Computed values

Task: estimate the B3LYP-D4/C-PCM with no outer waters result for [La(HO2)2(OH)(H2O)3](aq) (roughly dodecahedral, singlet, ligand bound by 2 O and 2 OH, protonated at coordinated O ×2; ligand, in any protonation state: peroxide).
Answer: length of the longest lanthanum–water bond 3.090 angstrom

Task: estimate the DFT-HSE06 result for Sc on Hf's site next to Sr on Hf's site in HfZrO4 (Pc) (polar orthorhombic phase, Hf and Zr in alternate (001) planes, charge 0, spin 1/2, about C1 symmetry, nucleus: Hf with 7 O at 2.02 to 2.24 Å, 2.1 Å from the atom with the most spin) (remark: a lower, rearranged state exists).
Answer: Voronoi spin population of the atom -0.013 electrons, atomic s spin population ρs (PAW sphere) -0.001 electrons, atomic p spin population ρp (PAW sphere) -0.001 electrons and d-projected spin magnetization within the atom's PAW sphere -0.013 electrons

Task: estimate the LAK with a full core hole on r2SCAN geometries result for an O atom (of a hydroxyl; neighbours In at 2.24 Å (which has 6 O), In at 2.25 Å (5 O), Zn at 2.27 Å (5 O); H at 0.970 Å; 0.97 Å from the defect) at interstitial H (charge +1; as a hydroxyl; nearest metals In at 2.6 Å, In at 2.6 Å, Zn at 2.7 Å, Zn at 2.7 Å and In at 3.0 Å) in amorphous multicomponent oxide with In, Ga and Zn cations in a mole ratio of 5:1:6 (1 eV broadening, energy scale calibrated to ZnO's measured peak) (remark: such values missed their lab check; a learned potential made the glass).
Answer: onset energy of the oxygen K-edge NEXAFS spectrum at the 0.25 Mb level 533.13 eV, O K-edge absorption centroid position in the 528–548 eV window 538.99 eV, 1st peak energy in O K-XANES (of 3 peaks) 535.1 eV, energy of the 2nd of 3 peaks in the O K-edge XANES 538.1 eV and energy of the 3rd of 3 peaks in the O K-edge XAS spectrum 542.5 eV

Task: estimate the DFT-HSE06 result for the Ga–N complex (Ga_Al–N_O) in alpha-Al2O3 (in its lowest form at each charge) (remark: not checked against measurements).
Answer: (0/-1) defect level above the top of the valence band 2.71 eV, d(ET − EV)/dp, 0/-1 level 5 meV/GPa and shift per unit pressure of the (0/-1) trap depth measured from the conduction band edge, EC − ET 46 meV/GPa

Task: estimate the r2SCAN+rVV10 on rev-vdW-DF2 geometries result for an ordered monolayer of the sulfonic acid C6H6O3S (R-SO3H → RSO3* + H*, R = phenyl, H* on a surface anion) on pristine m-HfO2(001) (remark: not checked against measurements; the surface may rebuild to a lower form; a small difference, which magnifies errors; at one density or more, includes a rearrangement of the surface).
Answer: energy change per molecule added on taking the packing density from 2.53 to 3.79 per nm² (negative if energy is released) -3.0 eV

Q: What does DFT-r2SCAN give for an O atom (bonded to 3 In; to 4 In without the defect; 3.24 Å from the defect) at an O vacancy with one H 3.6 Å away (charge -1; as H on metal; the missing O was bonded to 3 In and 1 Ga; the metals nearest to the vacant site are Ga at 1.3 Å, In at 1.7 Å, In at 2.6 Å, In at 2.6 Å and In at 3.7 Å) in amorphous In-Ga mixed oxide with a molar In-to-Ga ratio of 3:1 (remark: not checked against measurements; a learned potential made the glass; metals trap two of the electrons, and in HSE06 such forms are almost never as stable as charge +1; without the cell's charged background, about 0.2 eV higher per unit of positive charge; with the core hole its sign may differ)?
A: The initial-state chemical shift of the O 1s binding energy from its mean in the defect-free film is -0.07 eV and the initial-state O 1s core-level binding energy shift relative to the same atom in the defect-free structure is -0.19 eV.

Q: What does r2SCAN molecular dynamics give for the recoil ejection of H from the surface of initially bare Si(100), with buckled dimers (p(2×2)), then modified (added HCl: 1.7 per nm²) (kick along the outward normal to the H atom, which has 1 H-Si bond to the surface and lies 0.51 Å below the highest atom, 1.18 nm² cell at 0 K, one trajectory after a recoil of 3.706 eV)?
A: The change in potential energy ΔU at t = 2.14 fs is 1.10 eV, the change in potential energy ΔU at t = 4.94 fs is 2.49 eV, the change in potential energy ΔU at t = 9.17 fs is 3.12 eV and the change in potential energy ΔU at t = 15.19 fs is 3.38 eV.

Q: What does DFT-r2SCAN give for an O atom (bonded to 2 Ga and 1 Zn at 1.85 to 1.95 Å) in amorphous Ga-Zn oxide (Ga:Zn = 2:1) (defect-free, quenched sample 6) (remark: such values missed their lab check; a learned potential made the glass)?
A: The oxygen-17 quadrupolar coupling C_Q is -3.56 MHz and the asymmetry ηQ of the quadrupole coupling tensor is 0.71.

Q: What does rev-vdW-DF2 give for an ordered monolayer of the amine C6H7N (R-NH2 → RNH2*, R = phenyl) on bare Au(111) (3.92 molecules per nm², 2 per cell) (remark: this kind of calculation missed its lab check; without the herringbone reconstruction; not every molecule is bonded to the surface)?
A: The monolayer thickness (top atom of the uncoated surface to top atom of the molecules, excluding H) is 5.7 angstrom.

Task: estimate the rev-vdW-DF2 result for the reaction O2* → 2 O* on Rh(211) precovered with 1.7 hfac per nm² (1.78 nm² cell, hfac: hexafluoroacetylacetonate) (remark: this method missed its lab check on clean surfaces' barriers; the layer has a lower arrangement that the search missed; the search may have missed a lower arrangement of the layer).
Answer: Ea from the adsorbed reactant 0.23 eV and activation energy of the reverse reaction from the separately adsorbed products 2.81 eV

Q: What does DFT-r2SCAN give for Zn-segregated W(001)/TiN(001) coincidence interface (one solute atom per 0.80 nm², matched at 8:9 surface cells, rotated by 45°, TiN strained by -0.2% and -0.2%) (remark: this method missed its lab check; an idealized interface, with no sites tried inside the TiN)?
A: The Rice-Wang ΔW_sep per solute, solute retained on the cleaved W surface (< 0 embrittling) is -0.95 eV and the ΔW_sep (solute on the W fracture surface) is -0.19 J m-2.

Task: estimate the DFT-HSE06 result for Se-site Pb in free-standing 2H-MoSe2 single layer (remark: not checked against measurements).
Answer: ΔHf (q = 0) from fcc Pb and solid Se 2.55 eV